DFT results

| crystal | space group | functional | remark | result | experiment |
|---|---|---|---|---|---|
| bcc elemental lithium | - | r2SCAN meta-GGA | metallic, and in good metals electrons carry most of the heat | electronic thermal conductivity LσT at 300 K (Wiedemann–Franz) 74 W/(m·K); Pugh's ratio B/G 2.87; longitudinal sound velocity v_L 5.90 km s⁻¹; v_t 2.88 km s⁻¹; average acoustic velocity 3.23 km s⁻¹; T_Debye 349 K; lower limit of lattice thermal conductivity 0.85 W/(m·K) | longitudinal speed of sound 6030 m/s, transverse speed of sound 2820 m/s, or 2.82 km/s (at 12 MHz), Debye temperature 335 K (referred to 0 K) |
| tetragonal Sc2Mg2Ag3Zn | #115 | r2SCAN meta-GGA | metallic, and in good metals electrons carry most of the heat | electronic thermal conductivity LσT at 300 K (Wiedemann–Franz) 40 W/(m·K); Pugh's ratio B/G 2.32; longitudinal sound velocity v_L 4.59 km s⁻¹; v_t 2.40 km s⁻¹; average acoustic velocity 2.68 km s⁻¹; T_Debye 302 K; lower limit of lattice thermal conductivity 0.74 W/(m·K) | - |
| tetragonal MnCoGa2 | #123 | r2SCAN meta-GGA | metallic, and in good metals electrons carry most of the heat | PBEsol Wiedemann-Franz electronic thermal conductivity κ_el at 300 K 80 W/(m·K); Pugh's ratio B/G 1.67; longitudinal sound velocity v_L 5.37 km s⁻¹; v_t 3.10 km s⁻¹; average acoustic velocity 3.44 km s⁻¹; T_Debye 435 K; lower limit of lattice thermal conductivity 1.2 W/(m·K) | - |
| MgRhGe | P4/nmm | r2SCAN meta-GGA | metallic, and in good metals electrons carry most of the heat | electronic thermal conductivity LσT at 300 K (Wiedemann–Franz) 29 W/(m·K); Pugh's ratio B/G 2.31; longitudinal sound velocity v_L 5.08 km s⁻¹; v_t 2.66 km s⁻¹; average acoustic velocity 2.98 km s⁻¹; T_Debye 345 K; lower limit of lattice thermal conductivity 0.88 W/(m·K) | - |
| V2SnC MAX phase | P63/mmc | r2SCAN meta-GGA | metallic, and in good metals electrons carry most of the heat | electronic thermal conductivity LσT at 300 K (Wiedemann–Franz) 29 W/(m·K); Pugh's ratio B/G 1.69; longitudinal sound velocity v_L 5.88 km s⁻¹; v_t 3.38 km s⁻¹; average acoustic velocity 3.76 km s⁻¹; T_Debye 469 K; lower limit of lattice thermal conductivity 1.2 W/(m·K) | - |
| tetragonal Co2Pt3Cu | #123 | r2SCAN meta-GGA | metallic, and in good metals electrons carry most of the heat | PBEsol Wiedemann-Franz electronic thermal conductivity κ_el at 300 K 150 W/(m·K); Pugh's ratio B/G 2.40; longitudinal sound velocity v_L 4.71 km s⁻¹; v_t 2.44 km s⁻¹; average acoustic velocity 2.73 km s⁻¹; T_Debye 342 K; lower limit of lattice thermal conductivity 0.95 W/(m·K) | - |
| tetragonal ordered YTaGe0.5Si0.5 | #99 | r2SCAN meta-GGA | metallic, and in good metals electrons carry most of the heat | electronic thermal conductivity LσT at 300 K (Wiedemann–Franz) 8.6 W/(m·K); Pugh's ratio B/G 1.80; longitudinal sound velocity v_L 4.80 km s⁻¹; v_t 2.71 km s⁻¹; average acoustic velocity 3.02 km s⁻¹; T_Debye 326 K; lower limit of lattice thermal conductivity 0.75 W/(m·K) | - |
| tetragonal BaMg2Sn2 | #129 | r2SCAN meta-GGA | metallic, and in good metals electrons carry most of the heat | electronic thermal conductivity LσT at 300 K (Wiedemann–Franz) 14 W/(m·K); Pugh's ratio B/G 1.51; longitudinal sound velocity v_L 4.01 km s⁻¹; v_t 2.38 km s⁻¹; average acoustic velocity 2.63 km s⁻¹; T_Debye 254 K; lower limit of lattice thermal conductivity 0.51 W/(m·K) | - |
| cubic PdZn7 | #225 | r2SCAN meta-GGA | metallic, and in good metals electrons carry most of the heat | electronic thermal conductivity LσT at 300 K (Wiedemann–Franz) 130 W/(m·K); Pugh's ratio B/G 2.92; longitudinal sound velocity v_L 4.43 km s⁻¹; v_t 2.15 km s⁻¹; average acoustic velocity 2.41 km s⁻¹; T_Debye 299 K; lower limit of lattice thermal conductivity 0.84 W/(m·K) | - |
| tetragonal Ni2AuAl | #123 | r2SCAN meta-GGA | metallic, and in good metals electrons carry most of the heat | electronic thermal conductivity LσT at 300 K (Wiedemann–Franz) 33 W/(m·K); Pugh's ratio B/G 2.17; longitudinal sound velocity v_L 5.25 km s⁻¹; v_t 2.80 km s⁻¹; average acoustic velocity 3.13 km s⁻¹; T_Debye 399 K; lower limit of lattice thermal conductivity 1.1 W/(m·K) | - |
| cubic Sc4RhGa12 | #229 | r2SCAN meta-GGA | metallic, and in good metals electrons carry most of the heat | electronic thermal conductivity LσT at 300 K (Wiedemann–Franz) 32 W/(m·K); Pugh's ratio B/G 1.79; longitudinal sound velocity v_L 5.10 km s⁻¹; v_t 2.89 km s⁻¹; average acoustic velocity 3.21 km s⁻¹; T_Debye 373 K; lower limit of lattice thermal conductivity 0.92 W/(m·K) | - |
| cubic Pd7Al | #225 | r2SCAN meta-GGA | metallic, and in good metals electrons carry most of the heat | electronic thermal conductivity LσT at 300 K (Wiedemann–Franz) 42 W/(m·K); Pugh's ratio B/G 3.69; longitudinal sound velocity v_L 4.82 km s⁻¹; v_t 2.15 km s⁻¹; average acoustic velocity 2.43 km s⁻¹; T_Debye 295 K; lower limit of lattice thermal conductivity 0.85 W/(m·K) | - |
| La3GeS2 | P-3m1 | r²SCAN+rVV10 | metallic, and in good metals electrons carry most of the heat | κ_e at 300 K (Wiedemann–Franz, r2SCAN) 15 W/(m·K); Pugh's ratio B/G 1.76; longitudinal sound velocity v_L 4.74 km s⁻¹; v_t 2.69 km s⁻¹; average acoustic velocity 2.99 km s⁻¹; T_Debye 296 K; lower limit of lattice thermal conductivity 0.62 W/(m·K) | - |
| tetragonal Ca2Ir2GaSi | #99 | r2SCAN meta-GGA | metallic, and in good metals electrons carry most of the heat | electronic thermal conductivity LσT at 300 K (Wiedemann–Franz) 21 W/(m·K); Pugh's ratio B/G 1.46; longitudinal sound velocity v_L 4.38 km s⁻¹; v_t 2.62 km s⁻¹; average acoustic velocity 2.90 km s⁻¹; T_Debye 316 K; lower limit of lattice thermal conductivity 0.72 W/(m·K) | - |
| tetragonal HoCo2B2 | #139 | r2SCAN meta-GGA | metallic, and in good metals electrons carry most of the heat | electronic thermal conductivity LσT at 300 K (Wiedemann–Franz) 60 W/(m·K); Pugh's ratio B/G 1.33; longitudinal sound velocity v_L 5.99 km s⁻¹; v_t 3.67 km s⁻¹; average acoustic velocity 4.05 km s⁻¹; T_Debye 535 K; lower limit of lattice thermal conductivity 1.5 W/(m·K) | - |
| LaRu | P63/mmc | r2SCAN meta-GGA | metallic, and in good metals electrons carry most of the heat | electronic thermal conductivity LσT at 300 K (Wiedemann–Franz) 54 W/(m·K); Pugh's ratio B/G 3.87; longitudinal sound velocity v_L 3.92 km s⁻¹; v_t 1.72 km s⁻¹; average acoustic velocity 1.94 km s⁻¹; T_Debye 196 K; lower limit of lattice thermal conductivity 0.47 W/(m·K) | - |